Calculated properties

compound & case & theory & remark & result \\
\hline
α-cristobalite SiO2(101) at a hydroxyl coverage of 4.9 nm⁻² (one OH per silanol Si) & reaction O-SiH2(NEt2)* + NH2 → O-SiH(NEt2)* + NH3 (hydrogen abstraction by a radical; following O-H* + SiH2(NEt2)2 → O-SiH2(NEt2)* + HNEt2; the grafted Si is bonded to one O of the surface), 1.63 nm² surface cell & HSE06-D3(BJ)//r2SCAN+rVV10 & not checked against measurements & net energy change from isolated reactants to isolated products -0.82 eV; reaction energy from isolated reactants to adsorbed products (before desorption) -1.37 eV; energy change on desorption of the product molecule (adsorbed → gas) 0.55 eV \\
H-covered 4H-SiC(0001) with bilayer steps, apart from the reacting sites & reaction BH2* → BH* + H* (decomposition of an adsorbed fragment; the group's H moves to a surface C atom that is two bonds from its site) at two neighbouring atoms of a step's edge (C-BH2 and bare C), surface cell area 2.62 nm² & ωB97M-V//r2SCAN+rVV10 & not checked against measurements; other bonds change too & E_rxn -0.60 eV \\
reaction Al(N(CH3)2)2(Me-amd)* → Al(N(CH3)2)2* + Me-amd* on Al-terminated θ-CuAl2(001) & Me-amd: N,N'-dimethylacetamidinate & optB88-vdW//rev-vdW-DF2 & this method puts whole depositions too far uphill & energy change of the surface reaction, each species adsorbed on its own -0.32 eV \\
H loss from Si2H6* to give SiH3SiH2* and H* on the Si-terminated (10-11) facet of hexagonal-phase MoSi2 & - & rev-vdW-DF2 & not checked against measurements; a bond is so stretched that an adsorbate may be little more than its pieces & energy change of the surface reaction, each species adsorbed on its own -1.16 eV \\
clean (111) surface of copper & reaction Hf(NMe2)4 → C8H23HfN4* + H* (by C-H scission; Hf(NMe2)4 = tetrakis(dimethylamido)hafnium) at a full inhibitor layer of 3-hexyne (bound by hexyne → C6H9* + ½ H2; 2.7 per nm²), 1.48 nm² surface unit cell & r2SCAN+rVV10 & not checked against measurements; a product has no bond to the surface, and might desorb; the inhibitors move aside, over an unknown barrier & ΔE_rxn (separated reactants → adsorbed products) 0.73 eV \\
H loss from cyclo[CH2CH2CH2CH2CH]* to the surface, giving cyclo[CH2CH2CH2CHCH]* + H*, on Ir(111) & - & r2SCAN+rVV10//rev-vdW-DF2 & not checked against measurements & energy change of the surface reaction, each species adsorbed on its own -0.51 eV \\
clean (110) surface of molybdenum & reaction C4H7O* → C3H7* + CO* at a full inhibitor layer of butanoic acid (bound by nPrCOOH → C4H7O* + O* + ½ H2; 3.9 per nm²), 1.54 nm² surface unit cell & r2SCAN+rVV10 & this method missed its lab check on layers' densities and losses; the products may lie far above their lowest places & reaction energy ΔE, products in the adsorbed state 1.34 eV \\
amorphous Ta2O5 with 4.7 OH per nm² & reaction O-H* + MoO2Cl2 → O-MoO2Cl* + HCl at a full inhibitor layer of bis(dimethylamino)dimethylsilane (bound by SiMe2(NMe2)2 + H* → SiC4H12N* + C2H7N; 3.1 per nm²), 1.27 nm² cell & rev-vdW-DF2//r2SCAN+rVV10 & not checked against measurements; one patch of a glass that a learned potential made; the separated products may be too high; the slab has a lower form & E(separated products) − E(separated reactants) 0.61 eV \\
otherwise clean Si(001)-2×1 under +3.0% in-plane strain & reaction SiH2* → SiH* + H* (decomposition of an adsorbed fragment; the group's H moves to a surface Si atom that is bonded to its site) bridging neighbouring atoms of two dimers in one row (Si and Si), surface cell area 2.51 nm² & r2SCAN+rVV10 & not checked against measurements; a bare dimer is flat rather than buckled in some state; a state with two lone dangling bonds may have a lower, spin-polarized form; on this stretched face a flat dimer may be lower; the reference surface isn't in its lowest form & E_rxn 0.09 eV \\
amorphous Si3N4 network & reaction Si-N + NH3 → Si-NH2 + H-N of one molecule with one Si-N bond, breaking one 1.8 Å bond, chosen for its low saddle-point energy, between an attacked Si with 4 N ligands and a leaving N linking 3 Si at 114° and 115° to the bond & PBE0-D3(BJ) on r2SCAN+rVV10 geometries & the same calculation in r2SCAN+rVV10 missed its lab check on reaction energies; a learned potential made the glass; other bonds change too; the attacked bond doesn't fully break & product-state energy with the free molecule plus empty glass as the zero of energy (negative = more stable) 0.24 eV \\
reaction Al(N(CH3)2)(MeCp)* → Al(N(CH3)2)* + (MeCp)* on Al/Sc-terminated Al3Sc(111) & - & rev-vdW-DF2 & this method puts whole depositions too far uphill & energy change of the surface reaction, each species adsorbed on its own -0.25 eV \\
CH2CHCHCCH2_ad → CH2CCHCCH2_ad + H_ad on PtSi (011) (Si-terminated, axes b < a < c) & - & rev-vdW-DF2 & not checked against measurements & energy change of the surface reaction, each species adsorbed on its own 0.55 eV \\